Computed values

formula	space group	system	method	remark	result
NaLaTi2O6	I-42m	[110]–[001] shear strain: +3%	GGA-PBEsol	-	E_strain 2.908 meV/atom; shear stress 2.822 GPa
MgCd2ZnO4	Pm	+3% [001] uniaxial strain, lateral dimensions fixed	GGA-PBEsol	doubtful	E_strain 6.752 meV/atom